Computed values

When CH3CH2I adsorbed on Rh(111) with a precoverage of 3.0 PF3 nm⁻² (surface cell area 1.01 nm²) is calculated with rev-vdW-DF2, the smallest bond length between I of the adsorbate and Rh of the surface is 2.64 angstrom, the d(C–H) in the adsorbate is 1.10 angstrom, the adsorbate C–C bond length is 1.50 angstrom and the d(C–I) in the adsorbate is 2.26 angstrom.
We ran RPBE on Sn substituting for Si at the (131) twin boundary in C54 TiSi2 (solute density 1.37 per nm², axis labels chosen so that a < b < c) (remark: not checked against measurements) and found that its most-stable-site segregation energy, bulk TiSi2 same-site reference, negative when bound is -0.13 eV.
When one impact of a neutral 5 eV F atom on bare Mo(110) (incident along the normal, on a line that passes 0.87 Å from Mo at the top and 0.84 Å from Mo 2.1 Å below the top, slab at 0 K) is calculated with r2SCAN molecular dynamics (remark: one trajectory, not a mean), the F projectile depth at deepest penetration (from the topmost host atom, positive downward) is -0.99 angstrom, the minimum projectile–Mo distance along the trajectory is 1.46 angstrom and the maximum recoil energy of any Mo target atom is 2.61 eV.
We ran DFT (LDA) on TiO2 in the rutile structure with Er on 1 of the Ti sites and H on 1 of the interstitial sites in 16 formula units (most stable configuration found, cell and ions fully relaxed, P1 symmetry, ideal rutile axes (a ≤ b)) (remark: not checked against measurements; the rutile cell can't hold a distortion that may lower it) and found that its a is 4.532 angstrom, its lattice parameter b is 4.631 angstrom, its c lattice parameter is 2.956 angstrom, its formula unit volume V_fu is 31.02 Å^3 and its maximum deviation of the cell angles from 90° is 0.8 degrees.
When gaseous Nb(CF3)Cl4 (name: tetrachloro(trifluoromethyl)niobium) is calculated with ωB97M-V//ωB97X-D3(BJ) (remark: not checked against measurements), the IE_v is 10.94 eV, the IP_ad is 9.13 eV, the vertical EA is 2.90 eV, the AEA is 3.48 eV and the anion VDE is 3.93 eV.
We ran PBE0-D3(BJ)/SMD//B3LYP-D4 on SiH(CH3)3 + H2O2 → Si(OH)(CH3)3 + H2O (in water) (un-ionized molecules at 1 M in pure water, without explicit solvation) (remark: checked against only a few measurements) and found that its Gibbs free energy of reaction at 25 °C is -428.4 kJ mol⁻¹.
We ran r2SCAN+rVV10 on the etch step (*N)2(*NH)SiCl + HF(g) + HF(g) → (*N)2SiClF + *NH2 + HF(g) (HF breaking the Si-N back bond (to *NH), with a second HF as the proton's relay) on β-Si3N4(0001) with 6.0 Cl and 6.0 NH per nm² (1.50 nm² cell) (remark: the path runs on past a lower adduct) and found that its shift in the out-of-plane dipole per cell relative to the pre-step surface (positive toward vacuum, after reaction and loss of any volatile product) is -0.11 e Å.
When an O atom (bonded to 3 In; to 4 In without the defect; 3.08 Å from the defect) at an O vacancy holding one H (charge -1; as H on metal; the missing O was bonded to 2 In, 1 Ga and 1 Zn; nearest metals In at 1.7 Å, Ga at 1.8 Å, Zn at 2.3 Å, In at 2.5 Å and Zn at 3.8 Å) in amorphous indium gallium zinc oxide with an atomic ratio of In:Ga:Zn = 4:1:1 is calculated with HSE06 on r2SCAN geometries (remark: such values missed their lab check; a learned potential made the glass; metals trap two of the electrons, and in HSE06 such forms are almost never as stable as charge +1), the ¹⁷O C_Q is 1.92 MHz.
We ran ωB97M-V/SMD//B3LYP-D4 with no outer waters on the aqueous conversion of [WO4]²⁻ to [WO3(C2H4O2)(H2O)]²⁻ by uptake of one neutral C2H6O2 molecule (ligand, in any protonation state: ethylene glycol) (remark: not checked against measurements, and ωB97M-V/SMD's mean absolute error on binding constants is 9.3 log units) and found that its log K at 25 °C is -6.4 and its Δ_rG⦵(25 °C) is 36.3 kJ mol⁻¹.
When interstitial palladium diffusion in tetragonal Ti2CN (I41/amd, #141) (chemically ordered alloy) is calculated with DFT-r2SCAN (remark: not checked against measurements), the migration energy along [100] is 1.72 eV, the 3D migration barrier is 1.97 eV, the dissolution energy of Pd at the rate-limiting saddle point (reference: bulk palladium) is 9.96 eV, the relative energy of the true interstitial configuration, referenced to the most stable configuration with the atom on a host site is 1.02 eV and the direct interstitial hopping barrier (no intermediate substitutional configuration) is 0.70 eV.
When an ordered monolayer of the amine C4H11N (R-NH2 → RNH2*, R = butyl) on unmodified NiAl (110) surface (surface density 4.33 molecules per nm², 1 in each cell) is calculated with optB88-vdW on rev-vdW-DF2 geometries (remark: not checked against measurements), the ΔE_rxn per molecule (vs uncoated surface + gas, negative if favourable) is -1.18 eV.
When a metal with a share of the trapped electrons at an O vacancy (charge 0) in amorphous indium gallium zinc oxide with an atomic ratio of In:Ga:Zn = 1:3:6 is calculated with LAK ΔSCF on r2SCAN geometries (remark: not checked against measurements; a learned potential made the glass; some sites may ionize in a larger cell), the In 3d core-level shift (CLS) averaged over 5 In sites and referenced to the mean In binding energy in the defect-free film is -0.29 eV, the lowest shift in In 3d core-electron binding energy (ΔCEBE) among 5 indium sites, measured from the indium mean in the defect-free film is -0.72 eV, the In 3d binding energy minus its mean over In atoms in the defect-free film, highest of 5 sites where the atom in question is In is 0.15 eV and the 1σ of the In 3d CLS (N = 5 sites with In as that atom) is 0.36 eV.
We ran rev-vdW-DF2 on the band of the skeletal bend at CH bonded to two C and Pt (mixed with the skeletal bend at Pt bonded to eight C; bend of CH bonded to two C and Pt; one mode per cell) at the reacting site after the step Pt(MeCp)Me3 → C9H15Pt* + H* (Pt(MeCp)Me3 dissociates at a C-H bond of the ring's methyl) on bare Ir(111) (1.0 nm² cell) (remark: not checked against measurements; the product may have lower forms) and found that its IR intensity per cell with the field normal to the surface is 0.0 km/mol.
When an O vacancy with added NH near the interface of amorphous La2O3 on amorphous SiO2 (0.5 Å into the amorphous La2O3 from interface 1) is calculated with DFT-r2SCAN (remark: one site in one model; one charge is only metastable; the glass itself may hold the carrier; the same calculation in HSE06 missed its lab check), the Fermi level above the amorphous La2O3 VBM at which charge states 0 and -1 have equal formation energy is 4.22 eV.
We ran HSE06 on r2SCAN geometries on MgZnO2(Pmc21):Ge_Zn 6.25%, 1.3×10²¹ cm⁻³ (ordered alloy, periodic neutral dopants, undoped r2SCAN lattice, site symmetry m, no SOC) (remark: not checked against measurements; another form is close in energy, and other methods may prefer it) and found that its calculated band center of the second-lowest in-gap dopant band relative to E_VBM is 1.95 eV, its calculated bottom of the second-lowest impurity band in the gap above the valence band edge is 1.80 eV, its calculated second-lowest in-gap impurity-band top, E − E_VBM is 1.99 eV, its filling of the second-lowest dopant-induced band in the gap is 100 %, its Ge-projected weight of the second-lowest impurity band within the bandgap is 31 % and its Ge-neighbor weight of the next-to-lowest impurity band in the gap is 50 %.
We ran r2SCAN ΔSCF on a boron–beryllium defect pair (BC–BeC) in cubic C (Fd-3m, #227) (charge -1, atom: Be with 3 C at 1.60 Å and 1 B at 2.02 Å, part of the defect) (remark: such values missed their lab check, which had only other elements; one k-point can split like atoms by about 0.3 eV) and found that its Be 1s core-level shift with respect to Be_C in the -2 charge state is 2.97 eV.